Simulation summary

rev-vdW-DF2 gives the band of the N-C stretch of CH2 bonded to C and N (mixed with the N-C stretch of CH3 bonded to N; 2 modes per cell) at the reacting site after the step N-H* + Hf(NEtMe)4 → N-Hf(NEtMe)3* + HNEtMe on (101)-oriented alpha-cristobalite SiO2 with 4.9 surface NH2 sites per nm² (computational cell 1.6 nm² in area) (remark: one of several forms of this termination; the product may have lower forms) a bond length averaged over the stretching bonds of 1.458 Å. r2SCAN+rVV10 + harmonic transition-state theory on rescaled r2SCAN geometries and vibrations gives I_i migration in cubic Al1 Ru1 [No. 221] (resting state: I_Al + kicked-out Al) (remark: not checked against measurements; the lowest interstitial has a host atom off its site, which may take a high barrier to reach; the small cell strains the interstitial, raising its energy; the small cell strains the saddle, raising its energy; most of the impurity would be trapped at vacancies, so a measured diffusivity would be lower; reaching this path from the most stable site may cost more) a log₁₀ D (D in m²/s) at 100 °C of -30.1, a log₁₀ D (D in m²/s) at 400 °C of -19.9, a log₁₀ D (D in m²/s) at 800 °C of -15.2, a diffusion Ea (local Arrhenius slope, 400 °C) of 1.69 eV and a log10 D0 (D0 in m²/s, T = 400 °C) of -7.3. RPBE predicts that a single Mn adatom at an A step (with a square microfacet) of Hf(0001) (remark: the same calculation in r2SCAN+rVV10 missed its lab check on barriers; functionals disagree on its spin; the slab's magnetism may be an artefact) has an Ea for hopping on the upper terrace of 0.054 eV, a step-descent barrier by exchange, from the upper step edge of 0.868 eV and a ΔEES for the exchange mechanism, ETS(descent) − ETS(terrace) of 0.832 eV. HSE06 hybrid DFT gives Ge_i migration in monoclinic ZrO2 [No. 14] (path: the lowest for long-range travel within one plane, charge 0) (remark: a rival form or path lies close; not checked against measurements) a lowest principal component of the activation elastic dipole tensor, transition state minus the orientation average of the ground state (positive if the crystal expands) of -3.2 eV, an intermediate principal value of the saddle-point elastic dipole tensor relative to the orientation-averaged ground state (positive = expansive) of 4.9 eV and a maximum eigenvalue of the elastic dipole difference P_saddle − ⟨Pgs⟩, with ⟨ ⟩ the average over orientations (positive = expansive) of 27.3 eV. RPBE//r2SCAN+rVV10 gives the reaction Co(CO)3(NO) → Co(CO)2(NO)* + CO (neutral ligand's displacement) on hydroxylated monoclinic HfO2(-111), with 2.3 terminal OH and 2.3 bridging OH per nm² (1.31 nm² cell) (remark: not checked against measurements; a higher saddle may lie on the way) a transition state energy with respect to the isolated reactants of 1.80 eV and a backward barrier from the adsorbed products of 0.14 eV. DD-r2SCAN predicts that Li on Ga's site next to S on O's site in β-Ga2O3 [C2/m] (in its lowest form at each charge) (remark: not checked against measurements) has a P_min (q = +2, EF at VBM), lowest principal value of the elastic dipole tensor Pij (P > 0 for expansion) of 6.0 eV, an intermediate principal double-force moment of the defect (elastic dipole, positive = expansive), charge +2, Fermi level at the top of the valence band of 14.1 eV and a largest eigenvalue of the defect force-dipole tensor at charge +2, with the Fermi level at the valence band edge (positive when the defect expands the lattice) of 30.4 eV. r2SCAN molecular dynamics predicts that one impact of a neutral 25 eV Ar atom on clean Al(111) (launched straight down at a 0 K slab, toward a spot 0.1 Å from the highest Al atom, on a line 0.10 Å from a top Al and 1.54 Å from another Al 2.5 Å below the top, depths counted down from the highest host atom, negative values lying above it) (remark: one trajectory, not a mean) has a ΔE_pot at 326.1 fs of 6.00 eV. rev-vdW-DF2 predicts that CH3C(CH2)NH2 adsorbed on Al/Cu-terminated η2-CuAl(001) (axes b < c < a) has a ΔZPVE on adsorption of 0.04 eV, a q_ads (Bader) of -1.44 e, an adsorption-induced work function shift Δφ for a surface area of 1.23 nm² per adsorbate of -0.36 eV and a highest-frequency harmonic mode of the adsorbate of 3329 1/cm.